Calculated properties

α-quartz SiO₂, defect pair of a fluorine interstitial and nitrogen incorporated on the oxygen sublattice, net magnetization 1 μB (q = -1), 0 μB (q = -2)
functional: HSE06 hybrid DFT
remark: it has rearranged away from the named sites; the pair isn't bound at some charges; one vibration describes it poorly; such barriers missed their lab check, and real ones can be far lower
classical electron-capture energy barrier from the crossing of the configuration-coordinate curves, initial charge -1: 0.20 eV
nonradiative electron capture barrier in the Marcus approximation, charge state -1 before capture: 0.13 eV

MoF₄ adsorbed on Si-terminated Mo₃Si(110) with 17.7 × 10¹⁴ atoms/cm² of predeposited Si, slab cell with a surface area of 1.35 nm²
functional: RPBE//rev-vdW-DF2
remark: the same calculation in rev-vdW-DF2 missed its lab check on clean surfaces; the surface itself rearranges; a bond is so stretched that an adsorbate may be little more than its pieces; the search may have missed a lower arrangement of the layer; the clean surface was searched harder than the layer
weakening of adsorption relative to the clean surface (positive if weaker): 1.23 eV

RuO4 adsorbed on fluorinated bixbyite Y2O3(111), with 3.1 bridging F per nm², coverage 0.52 per nm², intact
functional: r2SCAN+rVV10
remark: not checked against measurements
adsorption energy (negative if bound): -1.35 eV

single Zr atom on free-standing monolayer 1H-WS₂ with one S of the top layer substituted by O
functional: rev-vdW-DF2 on r2SCAN+rVV10 geometries
remark: not checked against measurements; assumes that the spin changes freely
top-to-bottom penetration barrier (Eb) from the as-landed adsorbed state: 3.82 eV
crossing barrier from the lower face to the upper face, with the landed adatom as initial state: 2.59 eV

oxygen-vacancy–hydrogen complex near the interface of m-HfO₂(001) grown on a-SiO₂, d = 5.9 Å from interface 1 into m-HfO₂
functional: HSE06 hybrid DFT
remark: one site in one model
net spin polarization N↑ − N↓ in charge state +1: 0.00 μ_B
closest-neighbor bond length of the H atom, to Hf, charge state +1: 2.083 Å
IAO partial charge on H (charge state +1): -0.34 e

SiF₃-Ge(SiH₃)₃ + CH3C(O)OOH reaction in water (Si-Ge bond oxidation, cluster model of SiGe), with 3 extra water molecules treated explicitly, 1 mol L⁻¹ etchant, oxidation via a multistep mechanism
functional: ωB97M-V/SMD//B3LYP-D4
remark: this method missed its lab check; the change with temperature is unreliable; ωB97M-V's barriers for Ge and SiGe are far above those from measured etch rates
activation free energy at 80 °C (largest rise from the reactants or any earlier minimum): 53.0 kJ mol⁻¹
log10 of the Eyring rate constant per bond (s⁻¹) at 80 °C and 1 M etchant: 5.0

tetragonal Hf₀.₅Zr₀.₅O₂:La,Ta (P42/nmc, 6.25% La and 6.25% Ta relative to all cations), εxx = εyy = +2% referred to the polar phase's (001) plane, this phase's own lowest-energy orientation, one SQS realization, Hf₁₄Zr₁₄La₂Ta₂O₆₄
functional: r2SCAN+rVV10
remark: the tetragonal cell is distorted, and is tetragonal only on average
Bader charge of La (average): 2.16 e
Bader charge of Hf (average): 2.72 e
Bader charge of Zr (average): 2.68 e
Bader charge of Ta (average): 3.01 e
Bader charge of O (average): -1.34 e

baddeleyite-type HfO₂, defect pair of titanium incorporated on the hafnium sublattice and sulfur incorporated on the oxygen sublattice, charge +1, spin 1/2, on the O site with 3 Hf at a mean 2.08 Å, about C1 symmetry, nucleus: O with 4 Hf at 2.15 to 2.26 Å, 2.89 Å from the atom with the most spin
functional: r2SCAN on HSE06 geometries
remark: this charge is never the stable one
¹⁷O quadrupole coupling constant: -0.58 MHz
net unpaired spin inside the atomic Voronoi polyhedron: 0.041 electrons

cubic ZnS, silver incorporated on the zinc sublattice, most stable configuration of each charge state
functional: DD-r2SCAN
remark: not checked against measurements
defect relaxation volume in charge state +1 at EF = E_VBM: 8.1 Å^3
trace of the relaxation volume tensor for q = +1, EF at the CBM: 18.0 Å^3
(dE_f/dε_∥)_min over orientations, (001) biaxial strain, tension positive, q = +1, EF = E_VBM: -61 meV/%
maximum dE_f/dε over defect orientations for biaxial tensile strain in the (001) plane, q = +1, EF at the VBM: -18 meV/%
lowest slope of formation energy vs. tensile strain among defect orientations, uniaxial stress along [110], charge +1, Fermi level at the valence band maximum: -59 meV/%
maximum strain derivative of the defect formation energy over orientations, uniaxial tension along [110], charge state +1, Fermi level at the VBM: -4 meV/%

Si(OH)F₂-OSi(OH)₃ + NH₄⁺/F⁻ (aqueous Si–O cleavage, SiO₂ cluster model), associative mechanism, 3 additional explicit waters, preformed etchant complex at 1 mol/L
functional: ωB97M-V/SMD//B3LYP-D4
remark: this method missed its lab check
activation free energy at 25 °C (largest rise from the reactants or any earlier minimum): 67.1 kJ mol⁻¹
log10(k_Eyring/s⁻¹) per bond at 25 °C with 1 mol/L pre-associated etchant: 1.0

reactant complex of the gas-phase ligand exchange Ru(CH3)Cp(CO)2 + Al(CH3)3 → Ru(CH3)2(CO)2 + Al(CH3)2Cp, S = 0
functional: PW6B95-D3(BJ)//ωB97X-D3(BJ)
remark: not checked against measurements
ΔH_298 with respect to the isolated reactants: -36.4 kJ mol⁻¹

oxygen-deficient ferroelectric o-phase ZrO₂ (Pca2_1), uncompensated, O-site vacancy fraction 3.12%, (001) film, biaxial strain of -2%, Zr₃₂O₆₂ cell, uniform switching in which the structure passes through the tetragonal phase
functional: DFT (PBEsol)
remark: the same calculation in r2SCAN+rVV10 missed its lab check; real films switch at far lower fields
intrinsic Ec from the steepest slope of the path (forward): 11.3 MV/cm
Ec (intrinsic, max. path slope, backward): 11.5 MV/cm

gas-phase dissociative ionization e⁻ + IrMe(CO)3 → Ir(CO)3⁺ + CH3 + 2 e⁻
functional: CCSD(T)//ωB97X-D3(BJ)
remark: not checked against measurements
0 K thermochemical threshold energy: 10.46 eV

cyclo[C(CH)CHCHCHCH](ads) → CHCHCHCHCCH(ads) on Ir(100)
functional: r2SCAN+rVV10//rev-vdW-DF2
remark: not checked against measurements
ΔEr (each adsorbed species calculated separately): -0.49 eV

silicon dangling bond back-bonded to three oxygen atoms near the interface of SiO₂ with Si₀.₇₅Ge₀.₂₅(001) coherently strained to Si, 3.6 Å into the amorphous SiO2 from interface 2, total charge 0, reaction: Si• + H2S → Si-SH + H
functional: r2SCAN meta-GGA
remark: one path at one site in one model; not checked against measurements
Ea,fwd: 0.15 eV
reverse energy barrier: 0.07 eV
reaction energy: 0.07 eV

amorphous gallium zinc oxide with an atomic Ga:Zn ratio of 5:1, O atom (bonded to 3 Ga at 1.86 to 1.91 Å) (the lower in coupling of 2 such), quenched sample no. 3, free of defects
functional: HSE06 on r2SCAN geometries
remark: such values missed their lab check; a learned potential made the glass
oxygen-17 quadrupolar coupling C_Q: 5.96 MHz

zinc blende GaN with Zn on 4.17% of the cation sites and Ge on 4.17% of the cation sites, stress-free, one quasi-random Ga44Zn2Ge2N48 cell
functional: DFT-LDA
remark: not checked against measurements
lattice parameter a: 4.458 Å

GaAs (F4̄3m), Ge_Ga at the Ga core of the perfect 60° dislocation, Burgers vector 1/2⟨110⟩, line along ⟨110⟩, glide plane (111), core structure: glide set, with a 5/7 ring and a single period, one defect per 16.0 Å of line
functional: r2SCAN meta-GGA
shortest interatomic distance from Ge in the bulk crystal (charge state +1): 2.46 Å
q_Löwdin(Ge), bulk, defect charge +1: 0.25 e

[Y(NH₂O)(H₂O)₆]2+ in water, distorted dodecahedral, singlet, ligand bound by 1 O on N and 1 amine N; ligand, in any protonation state: hydroxylamine
functional: B3LYP-D4/C-PCM with no outer waters
length of the O–H bond to the most positive H atom: 0.971 Å
zero-point energy: 454.2 kJ mol⁻¹
coordination number of Y: 8

gas-phase protolysis of the aluminum complex Al(N(CH₃)₂)3 by CH₃SH to give Al(N(CH₃)₂)2(CH₃S) + HN(CH₃)₂
functional: PBE0-D3(BJ)//ωB97X-D3(BJ)
remark: the same calculation in ωB97M-V missed its lab check on activation energies; the saddle lies below the separated products
ΔH‡(298 K) relative to separated reactants on the singlet surface: -32.1 kJ mol⁻¹

Mo (bcc) sigma-5 (310)[001] symmetric tilt boundary containing Ca, solute swapped for a Mo atom 2.1 Å from the plane of the boundary, one per 0.78 nm² of boundary area
functional: r2SCAN meta-GGA
remark: this method missed its lab check
ΔE_seg (bulk Mo substitutional reference, negative = exothermic segregation): -0.36 eV

amorphous gallium zinc oxide with an atomic Ga:Zn ratio of 1:5, O atom (bonded to 4 Zn at 1.89 to 2.10 Å), quenched sample no. 4, free of defects
functional: r2SCAN meta-GGA
remark: such values missed their lab check; a learned potential made the glass
oxygen-17 quadrupolar coupling C_Q: -2.86 MHz
electric field gradient asymmetry parameter: 0.72

m-ZrO₂, nitrogen interstitial, net magnetization 0 μB (q = -1), 1 μB (q = -2)
functional: HSE06 hybrid DFT
remark: a lower electronic state was found; one charge is never the lowest (negative U); one vibration describes it poorly; from an extrapolated curve; such barriers missed their lab check, and real ones can be far lower
classical electron-capture energy barrier from the crossing of the configuration-coordinate curves, initial charge -1: 0.87 eV
nonradiative electron capture barrier in the Marcus approximation, charge state -1 before capture: 0.46 eV

cubic La2O3 (Ia-3), interstitial Pt
functional: r2SCAN with HSE06 band edges
remark: a lower state may be missing; a further charge may be stable
highest stable charge state: 4 e

wurtzite GaN (P6₃mc), calcium incorporated on the gallium sublattice, charge +1, spin 1, about Cs symmetry, nucleus: Ga with 4 N at 1.92 to 1.96 Å, 1.96 Å from the atom with the most spin, mean of 4 alike
functional: r2SCAN on HSE06 geometries
CQ(⁶⁹Ga): 16.6 MHz
net unpaired spin inside the atomic Voronoi polyhedron: -0.007 electrons

tetragonal HfO₂:Al,Mo (P42/nmc, 6.25% Al and 3.12% Mo relative to all cations), σ = 0, single SQS configuration, Hf₂₉Al₂MoO₆₄
functional: HSE06 hybrid DFT
remark: not checked against measurements; the tetragonal cell is distorted, and is tetragonal only on average
pseudocubic lattice parameter, shortest axis: 5.050 Å
intermediate pseudocubic lattice parameter: 5.080 Å
longest pseudocubic lattice constant: 5.252 Å

polar orthorhombic (Pca21) HfO2 with Sc on 6.25% of the cation sites and V on 6.25% of the cation sites, stress-free, one quasi-random Hf28Sc2V2O64 cell, uniform polarization reversal with the polar and spacer layers swapping roles
functional: r2SCAN+rVV10
remark: not checked against measurements
energy offset of the reversed-polarization state from the starting state, without dopant migration: -4.0 meV per formula unit
spontaneous polarisation along c, taken as half the switched charge: 45.9 μC/cm²

S at the Σ9 (114)[1-10] symmetric tilt grain boundary in fcc Rh, 0.82 solute atoms per nm²
functional: r2SCAN meta-GGA
remark: this method missed its lab check
solute segregation energy from its most stable site in bulk Rh to the most favourable segregation site (negative for exothermic segregation): -1.01 eV

TaN(001)/a-HfO₂/TaN(001) MIM structure with 4.8 added oxygen atoms per nm², Hf atom (bonded to 6 O at 1.97 to 2.37 Å and 1 N at 2.19 Å; 2.2 Å from the defect's centre; 2.7 Å into the amorphous HfO2 from the electrode's outer plane) at an O vacancy (2.0 Å into the amorphous HfO2 from the electrode's outer plane) in a stack
functional: PBEsol ΔSCF on r2SCAN geometries
remark: atoms' shifts narrowly missed their lab check; one small model of the interface; the stack has a lower, rebuilt form; includes a wider rearrangement of the stack; atoms move off their sites; a final state screened by an electron from the metal, up to 1 eV under the poorly screened one; the oxide's binding energies are probably too high
shift in Hf 4f core-electron binding energy (CEBE) on going from HfF₄ gas (vacuum-level zero) to the solid (Fermi-level zero): -8.66 eV

amorphous gallium zinc oxide with an atomic Ga:Zn ratio of 1:2, O atom (bonded to 1 Ga and 3 Zn at 1.88 to 2.15 Å) (the lower in coupling of 2 such), quenched sample no. 3, free of defects
functional: r2SCAN meta-GGA
remark: such values missed their lab check; a learned potential made the glass
oxygen-17 quadrupolar coupling C_Q: -2.66 MHz
electric field gradient asymmetry parameter: 0.35

Ge–Ge bond cleavage by water in the Ge cluster model Ge(OH)F₂-GeH₃ in the aqueous phase, +3 explicit H2O, pure H2O, associative
functional: ωB97M-V/C-PCM//B3LYP-D4
remark: this method missed its lab check
ΔG(separated reactants → reactant complex) at 25 °C: 27.2 kJ mol⁻¹
G_rel of the Ge–O bond-forming, H-transfer transition state TS1 (25 °C, zero at separated reactants): 52.7 kJ mol⁻¹
Gibbs free energy of the first intermediate (adduct) relative to the separated reactants at 25 °C: 28.2 kJ mol⁻¹
ΔG‡ of TS2 (Ge–Ge scission, 25 °C) measured from the separated reactants: 185.5 kJ mol⁻¹
second-intermediate free energy referenced to the free reactants (bond broken, entering group bonded to the centre, 25 °C): 179.9 kJ mol⁻¹
ΔG of the product complex vs. separated reactants (25 °C): 22.1 kJ mol⁻¹

non-crystalline SiO₂ layer over a non-crystalline InGaZnO₄ underlayer, Zn atom (bonded to 4 O at 1.88 to 2.08 Å; 2.0 Å from the defect's centre; 1.1 Å into the amorphous InGaZnO4 from the interface) at an O vacancy (charge +2; 2.2 Å into the amorphous InGaZnO4 from the interface) in a stack
functional: r2SCAN ΔSCF on HSE06 geometries
remark: atoms' shifts narrowly missed their lab check; one small model of the interface; includes a wider rearrangement of the stack; an unsure alignment; the defect has rebonded away from its first site
ΔBE (Zn 2p, same atom, with defect minus without): 0.12 eV